Calculated properties

- WMo2 (C2/m, monoclinic), -1% (001) biaxial strain: PET-OMAD-S (machine-learned potential) energy relative to the unstrained cell 3.929 meV/atom, mean in-plane stress, positive in tension -4.161 GPa
- Si3CSn2 (P3m1): r2SCAN formation energy 0.37 eV/atom